DFT results

Calculations on a nanosheet of CdTeMoO6 (strained +1.5% along both in-plane axes) with LDA yield a m_e* of 1.11 m₀. With PBEsol, we obtain for SnGe4SiN8 (space group #6) (uniaxial strain ε = -1.6% along [100]) a m_e* of 0.26 m₀. Calculations on Pb2ScTaS6 (space group C2/m) with PBE (remark: doubtful) yield a m_e* of 0.45 m₀. Calculations on CaPbTi2O6 (space group #99) with GLLB-SC (remark: doubtful) yield a m_e* of 0.91 m₀. Calculations on Pb7Bi4Se13 (space group #12) (uniaxial strain ε = +0.5% along [100]) with r²SCAN+rVV10 yield a m_e* of 0.16 m₀. Calculations on Y3C2I (space group P-3m1) with r²SCAN yield a m_e* of 0.42 m₀. Calculations on ferroelectric NaNO2 (uniaxial strain ε = -0.8% along [010]) with PBE yield a m_e* of 3.22 m₀. Calculations on GeSiC2 (space group #115) with r²SCAN+rVV10 yield a m_e* of 0.30 m₀. With r²SCAN, we obtain for Rb2CsScF6 (space group #87) (ε_biax = +2.4% in the (110) plane) a m_e* of 0.52 m₀. Calculations on InGa2Al3N6 (space group Cm) (+2.4% biaxial strain in the (010) plane, other dimensions held) with PBE yield a m_e* of 0.19 m₀. Calculations on Li2Co3TaO8 (space group #166) (uniaxial strain ε = +2% along [0001]) with PBEsol yield a m_e* of 1.33 m₀. Calculations on MoSeTe (space group P63mc) with optB88-vdW (remark: doubtful) yield a m_e* of 0.65 m₀. With PBE, we obtain for Ge3Si3N8 (space group #6) (uniaxial strain ε = -3% along [001]) a m_e* of 0.38 m₀. Calculations on CdBiO2Cl (space group #11) (ε = +1% along [001], all other strain components zero) with PBE+D3 yield a m_e* of 0.67 m₀. Calculations on Al4N3F3 (space group #5) (ε_biax = -1% in the (001) plane) with r²SCAN yield a m_e* of 0.39 m₀. Calculations on Tl5Cl4I (space group #123) with PBE (remark: doubtful) yield a m_e* of 0.81 m₀. With PW91, we obtain for Na3Li3CdBr8 (space group #12) (ε_biax = -1.5% in the (100) plane) a m_e* of 0.39 m₀. Calculations on Hf4Pt3NiGe4 (space group #160) (lattice fixed to that of Ti4Pt3NiGe4) with SCAN yield a m_e* of 1.18 m₀. With PBE, we obtain for Ga5P2As3 (space group #119) (uniaxial strain ε = +0.5% along [100]) a m_e* of 0.04 m₀. With LDA, we obtain for PbSc2Te4 (space group #166) a m_e* of 0.82 m₀. Calculations on BaTiO3 (space group #20) (uniaxial strain ε = +1.5% along [001]) with PBE yield a m_e* of 0.90 m₀. Measurements on unstrained BaTiO3 (P4mm) find an electron mass of 6.5 m_e. Calculations on BeCdNCl (space group P3m1) with WC yield a m_e* of 0.20 m₀. With PBEsol, we obtain for Zr2GeSiO8 (space group #143) a m_e* of 0.79 m₀. With r²SCAN, we obtain for Cs2KScI6 (space group #225) (remark: doubtful) a m_e* of 1.97 m₀.